Calculated properties

| Formula | Symmetry | Functional | Result |
|---|---|---|---|
| HfVS2Se2 | No. 164 | PBEsol+DMFT | largest long-lived d-shell local moment in the paramagnetic state 0.882 Bohr magnetons; largest instantaneous d-shell magnetic moment 1.981 Bohr magnetons; quasiparticle mass renormalisation 1.863 |
| PdPt4Ni3 | I4/mmm | EAM (force field) | elastic constant C44 87.50 GPa; VRH Poisson's ratio 0.379; longitudinal wave speed cL in a polycrystal 4.316 km/s; transverse wave speed cT in a polycrystalline solid 1.908 km/s; Debye temperature derived from elastic moduli 271.2 K |